DFT results

- trigonal Bi₂Ba₂Se₅ [P-3m1], point defect Bi_Se× (next to 6 Ba), 36-atom cell: LDA total spin magnetic moment of the cell 0.919 μB
- Fe2Pt3Al [Cmmm], (010) surface, 17.5 Å film: HISS density of states within about 0.2 eV of the Fermi energy 0.239 states/eV per atom, spin polarisation in the vicinity of the Fermi level -13.85 %, largest local magnetic moment (spin contribution) 3.535 μB
- monoclinic Ti₂TaHfSe₈ [C2/m], atomically thin sheet, 1 layer: r²SCAN+D3(BJ) average distance from each atom to its closest neighbor 2.578 Å, z_max − z_min of the atomic positions 3.153 Å, lattice parameter a 7.187 Å, unit-cell parameter b 12.40 Å
- tetragonal Zn₅Hf₄Ca(1 1 0) surface [P4/mmm], 4.7 Å film: r2SCAN density of states within about 0.2 eV of the Fermi energy 1.023 states/eV per atom
- tetragonal RuMnCaGe₂(1 0 0) surface [I-4m2], 4.0 Å film: PBEsol E_vac − E_F 3.83 eV
- tetragonal Ru₃WSi₂ [P4/mmm], point defect Nᵢ×, 24-atom cell, from the pure elements: r2SCAN (remark: doubtful) defect formation energy -0.39 eV
- cubic BiCa₂O₄ [Fd-3m], point defect V_O×, 56-atom cell: LDA density of states within about 0.4 eV of the Fermi energy 0.292 states/eV per atom
- TiPo [P63/mmc], (11-20) surface, 5.6 Å film: r2SCAN surface formation energy 0.50 J/m2
- tetragonal YLa₂Sb₂(1 0 1) surface [P4/mbm], 7.7 Å film: r2SCAN electron affinity 3.18 eV
- hexagonal Y₂CS [P6₃/mmc]: r²SCAN+rVV10 reciprocal of the direction-averaged inverse hole effective mass 0.388 mₑ
- orthorhombic Pb₄SrSe₅(0 1 0) surface [Immm], 6.1 Å film: r2SCAN surface formation energy 0.21 J/m2
- rhombohedral LaCsS₂ [R-3m], point defect P_S, 1 in 14: HSE06 calculated max. energy gap near E_F 1.309 eV, calculated energy gap between occupied and unoccupied states 1.168 eV, total spin magnetic moment of the cell 1 μB, largest local magnetic moment (spin contribution) 0.318 μB
- orthorhombic Cu₂SiSSe₂(1 0 0) surface [Cmc2₁], 17.0 Å film: HSE06 calculated band gap 2.30 eV
- hexagonal BiSnPt₂(11-20) surface [P-6m2], 6.4 Å film: AM05 calculated band gap 0.00 eV
- Ag₃Au₂, film with its surfaces parallel to the (0001) planes, about 12 Å thick ({111} on the underlying cubic axes), with Li for the outermost Ag: HSE06 calculated band gap 0.00 eV
- CaLa3Pt8 [R3m], neutral Pt vacancy (site 2 of 4), 48-atom cell: PBEsol density of states within about 0.4 eV of the Fermi energy 0.532 states/eV per atom
- monoclinic CrAgO₃F [C2/m], atomically thin sheet, 1 layer: r²SCAN+D3(BJ) E_form -1.45 eV per atom
- monoclinic MoNbZr₆C₈ [C2/m], point defect Nb_Zr× (site 3 of 3), 48-atom cell: optB88-vdW density of states within about 0.4 eV of the Fermi energy 0.269 states/eV per atom
- triclinic BiTeSe₄ [P-1], point defect Ge_Bi, 1 in 6: rVV10 density of states within about 0.4 eV of the Fermi energy 0.522 states/eV per atom
- monoclinic BiAg₅Sc₆ [C2/m], point defect Nb_Sc (next to 6 Ag, 2 Bi and 6 Sc), 1 in 12: BEEF-vdW density of states within about 0.4 eV of the Fermi energy 0.980 states/eV per atom
- monoclinic GaIn₇P₆As₂ [Pm], point defect In_As× (next to 4 In), 32-atom cell, from the pure elements: HSE06 (remark: doubtful: it includes the strain energy of another functional's geometry) defect formation energy 2.74 eV
- monoclinic SnZn₅La₂ [P2₁/m], point defect Zn_Sn×, 32-atom cell, from the pure elements: HSE06 (remark: doubtful: it includes the strain energy of another functional's geometry) defect formation energy 1.35 eV
- tetragonal Ti₂HfScSb₂ [I4mm], point defect Ta_Ti, 1 in 10: TASK density of states within about 0.4 eV of the Fermi energy 0.673 states/eV per atom
- trigonal GaInTe [P3m1]: PBEsol bulk elastic modulus 37 GPa